Computed values

adsorbed CH3OH on Ru(0001) with preadsorbed Cl at 5.9 atoms/nm², lateral cell area: 1.02 nm²
functional: optB88-vdW//rev-vdW-DF2
remark: the same calculation in rev-vdW-DF2 missed its lab check on clean surfaces
adsorption energy (negative if bound): -1.01 eV
change in adsorption energy from the clean surface (positive if weaker): -0.22 eV

amorphous In-Ga oxide (In:Ga = 1:2), O atom (neighbours Ga at 1.84 Å (which has 4 O), In at 2.03 Å (4 O), In at 2.23 Å (4 O); 3.54 Å from the defect) at an O vacancy (charge 0; the missing O was bonded to 1 In and 2 Ga; nearest metals In at 1.6 Å, Ga at 1.7 Å, Ga at 2.4 Å, Ga at 3.2 Å and Ga at 3.7 Å), 1 eV broadening, energy scale calibrated to ZnO's measured peak
functional: r2SCAN with half a core hole
remark: not checked against measurements; a learned potential made the glass
peak cross-section of the O K-edge absorption (1st of 3 peaks): 0.89 Mb
peak cross-section of the O K-edge absorption (2nd of 3 peaks): 0.86 Mb
peak cross-section of the O K-edge absorption (3rd of 3 peaks): 0.95 Mb

single Bi adatom on the Rh(111) surface
functional: RPBE
remark: the same calculation in r2SCAN+rVV10 missed its lab check on barriers
hopping diffusion barrier in the easiest direction: 0.158 eV

F/Si(100)-(2×1) with F-Si-Si-F dimers, etch step F2(g) → F (on a further Si) + F (on the site's own Si), with the surface's Si-Si (the named bond) parted (the first reaction of F2 near the Si-Si back bond of (*O)(*Si)(*SiF)SiF; O inserted in one of its back bonds), 1.18 nm² slab model
functional: r2SCAN+rVV10
remark: its k-points omit Γ, so the gap may be too wide
highest occupied level of the slab (before the step, relative to vacuum): -6.86 eV
lowest unoccupied level of the slab (before the step, relative to vacuum): -5.20 eV

rock salt AlN with Be on 8.33% of the cation sites and Ti on 8.33% of the cation sites, stress-free, one quasi-random Al40Be4Ti4N48 cell
functional: r2SCAN+rVV10
remark: not checked against measurements
lattice constant a: 4.047 Å

unsupported (111) nanosheet comprising 6 cationic layers of orthorhombic Pca21-ZrO2, c as the polar axis, (1×2) cell, adsorbates: 2 OH⁻ (positive face) and 2 H⁺ (negative face), defects per 92 Å² cell: 2 Al_Zr and 1 V_O, dopant site: outermost cation layer at the positive polar face
functional: r2SCAN+rVV10
remark: this method missed its lab check; includes a lasting rearrangement of the host
segregation energy from the film's middle (negative if favorable): -1.349 eV per Al

third saddle point along the aqueous acidic hydrolysis path of the Ge-Se bond of GeH2(OH)-SeGeH3 (cluster model for GeSe) with H3O⁺, 3 further explicit waters, etchant at 1 mol/L, associative path; at this point: Ge-Se breaks and H transfer
functional: B3LYP-D4/C-PCM
Ge-Se distance (bond to the leaving group): 3.256 Å
magnitude of the imaginary frequency: 438 cm-1

dissociation of adsorbed CuI into Cu and I on the Al-terminated (001) surface of θ-CuAl2 at a precoverage of 21.9 Cu per nm², lateral cell area: 1.46 nm²
functional: r2SCAN+rVV10//rev-vdW-DF2
remark: the same calculation in rev-vdW-DF2 missed its lab check on clean surfaces' barriers; the surface itself rearranges; the layer rearranges into a lower form than its reference; an adsorbed state may be short-lived; it may split as it lands; the layer has a lower arrangement that the search missed; the barrier may be far too high, as the path may not begin at the reactant's lowest pose; counts from the reactant's rearranged layer; the top may be too high, as its layer is in a higher form than the reactant's; the layer is metastable; the top lies below the separated reactants or products
activation barrier from the adsorbed reactant: 0.28 eV

pristine (10-10) surface of wurtzite ZnO, ordered monolayer of the alcohol C12H26O (R-OH → RO* + H*, R = dodecyl, H* on a surface anion), 3-molecule cell, 4.47 molecules/nm²
functional: BEEF-vdW on rev-vdW-DF2 geometries
remark: not checked against measurements; protons moved, so the layer isn't quite the equation's product
reaction energy per molecule (from the uncoated surface and the gas, negative if favourable): -1.83 eV

4H-silicon carbide, P_{C}-Ti_{Si} complex, on the quasi-cubic site of C and the quasi-cubic site of Si, net spin 0 μB at charge +1 and 1 μB at charge 0
functional: DD-r2SCAN
mass-weighted displacement ΔQ between the charge states (+1/0): 0.84 amu^½ Å
largest displacement of an atom between the charge states (+1/0): 0.09 Å

a Ge dangling bond (backed by two Ge and one Si) near the interface of SiO2 on relaxed Si0.25Ge0.75(001), 0.5 Å into the Si0.25Ge0.75 from interface 2, total charge 0, reaction: Ge-H + HF → Ge-F + H2
functional: HISS
remark: one path at one site in one model; not checked against measurements
energy of the initial state relative to the neutral passivated site alone and HF in the gas: -0.04 eV
energy of the transition state relative to the neutral passivated site alone and HF in the gas: 1.80 eV
reaction energy from separated reactants to separated products: -0.11 eV

MFM capacitor at V = 0 (film: Pca21 Hf0.5Zr0.5O2 (001), both electrodes: TiN (111) with Ti termination), 8 cation planes thick, ordered alloy, rock-salt TiN strained to fit the film, abrupt single-domain model, polarization counted from cubic fluorite, with V in place of all the outermost cations and 1/2 O added for each outermost cation at its top interface, polarized toward the top interface, planes counted from the interface that the polarization points away from
functional: r2SCAN+rVV10
remark: not checked against measurements
out-of-plane polar cation-anion offset in cation plane 8: 0.12 Å

molybdenum phosphide (space group #187), migration of the Sn interstitial
functional: PBEsol on r2SCAN geometries
remark: not checked against measurements
migration barrier (within the (001) plane): 3.24 eV
migration barrier (in all three dimensions): 3.36 eV
solution energy at the highest saddle (against bulk Sn): 10.73 eV
energy of the true interstitial above the lowest form, where it takes a host atom's site: 3.08 eV
migration barrier as a true interstitial, never resting on a host atom's site: 0.28 eV

holmium-doped Hf0.5Zr0.5O2 in the polar Pca2_1 phase, Ho on 18.8% of cation sites with compensating V_O on 4.69% of O sites, unstressed, one Hf13Zr13Ho6O61 special quasi-random structure, single-domain, long axis labelled 1, positive 3 along the polarization relative to the fluorite parent phase
functional: DFT (PBEsol)
remark: not checked against measurements; the polar phase is strongly distorted; a more distorted form of the stress-free polar phase is lower; functionals disagree widely
piezoelectric constant d33: -0.5 pm/V
piezoelectric constant d33,f of a clamped film (along c): -0.32 pm/V

boron nitride (space group #194), layered hexagonal phase, uniaxial tensile stress along [10-10], transverse stresses relaxed
functional: r2SCAN+rVV10
true tensile stress (at 1% tensile strain): 8.69 GPa
true tensile stress (at 2.5% tensile strain): 21.0 GPa
true tensile stress (at 5% tensile strain): 40.2 GPa
true tensile stress (at 7.5% tensile strain): 56.8 GPa
true tensile stress (at 10% tensile strain): 70.7 GPa
true tensile stress (at 12.5% tensile strain): 81.7 GPa

RuAl (space group Pm-3m), Ti-N pair (Ti on Al's site and interstitial N), CsCl type structure, 108-site supercell
functional: PBEsol on rescaled r2SCAN geometries
remark: not checked against measurements; only an order of magnitude, with no vibrational entropy
log10 of the equilibrium pairing constant (the pairs' concentration over the product of the lone atoms', all per host atom, in dilute solution at 100 °C): 6.6
log10 of the equilibrium pairing constant (the pairs' concentration over the product of the lone atoms', all per host atom, in dilute solution at 400 °C): 3.9

V_O+N near the SiO2/4H-SiC polar-face interfaces, a-SiO2, 0.7 Å from interface 2 with the C-terminated (000-1) face of 4H-SiC
functional: hybrid DFT (HSE06)
remark: one site in one model
net spin moment (charge state -1): 0.00 μB
length of the N atom's shortest bond, to C (charge state -1): 1.505 Å
intrinsic atomic orbital (IAO) charge of the N atom (charge state -1): -0.93 e

α-cristobalite SiO2(101) with a single-silanol density of 4.9 nm⁻², reaction O-SiH(NMe2)2* + H2O → O-Si(NMe2)2(OH)* + H2 (co-reactant's ligand exchange; following O-H* + SiH(NMe2)3 → O-SiH(NMe2)2* + HNMe2; the grafted Si is bonded to one O of the surface), lateral cell size 1.63 nm²
functional: transition-state theory on HSE06-D3(BJ)//r2SCAN+rVV10 with a ωB97M-V cluster correction
remark: r2SCAN+rVV10 missed its lab check on barriers; a higher saddle may lie on the way
log10 of the rate constant of crossing the barrier in s⁻¹ (from the adsorbed state, 300 °C): -4.0
log10 of the rate constant of crossing the barrier in s⁻¹ (from the adsorbed state, 400 °C): -1.6

hexagonal lanthanum(III) oxide (space group #164), point defect C_{O}, net magnetization 2 μB (q = +2), 1 μB (q = +1)
functional: DD-r2SCAN
remark: one charge is never the lowest (negative U); the host also self-traps holes; such barriers missed their lab check, and real ones can be far lower
classical capture barrier from the configuration-coordinate curves (hole capture at charge +1): 1.77 eV
Marcus capture barrier (hole capture at charge +1): 1.43 eV

the reaction CH2C(O)CHCHCHCH* + O* → CH2C(O)CHCHCHC* + OH* on Pt(111)
functional: optB88-vdW//rev-vdW-DF2
remark: the same calculation in rev-vdW-DF2 missed its lab check
activation barrier from the separately adsorbed reactants: 1.53 eV

zinc-blende ZnS, point defect S_{Zn}, net magnetization 0 μB (q = 0), 1 μB (q = -1)
functional: DFT (r2SCAN)
remark: this method missed its lab check
transition level above valence band (0/-1): 1.49 eV
transition level below conduction band (0/-1): 1.22 eV

orthorhombic YF3 (space group Pnma), interstitial C
functional: DD-RSH-CAM
remark: the guest may have taken a host atom's site; this charge state isn't settled
distance from the C atom to its nearest neighbour, Y (charge -3): 2.25 Å

reactant complex of the gas-phase abstraction Cu(Me-amd) + CH3 → Cu(CH3NC(CH3)NCH2) + CH4, doublet; Me-amd: N,N'-dimethylacetamidinate
functional: ωB97X-D3(BJ)
C-H distance (bond that the reaction breaks): 1.10 Å
C-H Mayer bond order (bond that the reaction breaks): 0.96
C-H distance (bond that the reaction forms): 3.60 Å
C-H Mayer bond order (bond that the reaction forms): 0.00

one N2 molecule on free-standing graphene with a divacancy
functional: RPBE-D3(0) on r2SCAN+rVV10 geometries
remark: r2SCAN+rVV10 missed its lab check on the few such cases measured; bonds of the sheet break open; one such state, which may not be the lowest
energy relative to the free gas (chemisorbed): -3.89 eV